{"compound": "I₃ClF₁₂", "space_group": "Cm, monoclinic", "method": "rev-vdW-DF2", "enthalpy of formation [eV atom⁻¹]": -1.33}
{"compound": "Zr₂SiGe", "space_group": "P2₁/m, monoclinic", "method": "PW91", "remark": "doubtful: it includes the strain energy of another functional's geometry", "enthalpy of formation [eV atom⁻¹]": -0.87}
{"compound": "In₃GaSb₃P", "space_group": "Pm, monoclinic", "method": "WC", "remark": "doubtful: it includes the strain energy of another functional's geometry", "enthalpy of formation [eV atom⁻¹]": -0.07}
{"compound": "TiSb2", "space_group": "I4/mcm", "method": "DFT-PBEsol", "enthalpy of formation [eV atom⁻¹]": -0.47}
{"compound": "2H-WSSe", "space_group": "P6₃mc, hexagonal", "system": "atomically thin sheet, layer count 1", "method": "PET-MAD-S 1.6+D3(BJ) (machine-learned potential)", "enthalpy of formation [eV atom⁻¹]": -0.72}
{"compound": "ScAlN₂", "space_group": "P3m1, trigonal", "method": "MACE-MPA-0 (machine-learned potential)", "enthalpy of formation [eV atom⁻¹]": -1.51}
{"compound": "Hg₆ZnSeTe₆", "space_group": "R3m, rhombohedral", "method": "DFT-PBE", "enthalpy of formation [eV atom⁻¹]": -0.20}
{"compound": "rock salt VC", "space_group": "Fm-3m, cubic", "method": "DFT-r2SCAN", "remark": "doubtful: it includes the strain energy of another functional's geometry", "enthalpy of formation [eV atom⁻¹]": -0.59, "expt.": "formation enthalpy = -105.1 kJ/mol (B1, 298 K)"}
{"compound": "Pd₂GeSi", "space_group": "Pmn2₁, orthorhombic", "method": "PET-OMAD-S (machine-learned potential)", "enthalpy of formation [eV atom⁻¹]": -0.57}
{"compound": "Be₂GaTi₃", "space_group": "P-3m1, trigonal", "method": "DFT-PBE", "remark": "doubtful: it includes the strain energy of another functional's geometry", "enthalpy of formation [eV atom⁻¹]": -0.18}
{"compound": "spinel Y₂CdSe₄", "method": "DFT-PBE", "enthalpy of formation [eV atom⁻¹]": -1.53}
{"compound": "Cd₅HgS₃Se₃", "space_group": "Pm, monoclinic", "method": "PET-OMAD-S+D3(BJ) (machine-learned potential)", "enthalpy of formation [eV atom⁻¹]": -0.50}
{"compound": "HfZrN₂", "space_group": "Pmma, orthorhombic", "method": "LAK", "remark": "doubtful: it includes the strain energy of another functional's geometry", "enthalpy of formation [eV atom⁻¹]": -1.78}
{"compound": "HfSiO₄", "space_group": "P2, monoclinic", "method": "DFT-PBE", "remark": "doubtful: it includes the strain energy of another functional's geometry", "enthalpy of formation [eV atom⁻¹]": -3.05, "expt.": "HfSiO4 (hafnon (zircon structure), I41/amd): formation enthalpy = -2050.6 kJ/mol (298 K, drop solution calorimetry)"}
{"compound": "LiAgBi2I8", "space_group": "C2/m", "method": "DFT-PBE", "enthalpy of formation [eV atom⁻¹]": -0.67}
{"compound": "TlGaPAs", "space_group": "R3m, rhombohedral", "method": "DFT-PBEsol", "enthalpy of formation [eV atom⁻¹]": -0.05}